Simulation summary

Q: What does HSE06 give for Co on C's site in 4H-SiC (P63mc) (on the 2a site with 4 Si neighbours at a mean 1.89 Å)?
A: The nearest-neighbour distance dNN of Co (neighbour: C), charge -1 is 2.04 Å and the off-center distance of the Co dopant, charge state -1 is 1.60 Å.

Q: What does rev-vdW-DF2//r2SCAN+rVV10 give for the reaction O-H* + SiMe3(NMe2) → O-SiMe3* + HNMe2 (SiMe3(NMe2) = (dimethylamino)trimethylsilane) on hydroxylated monoclinic ZrO2(-111) with 4.5 bridging OH nm⁻² (1.33 nm² periodic slab model) (remark: r2SCAN+rVV10 missed its lab check on barriers; includes a rearrangement of the surface)?
A: The Ea from the adsorbed state is 0.77 eV.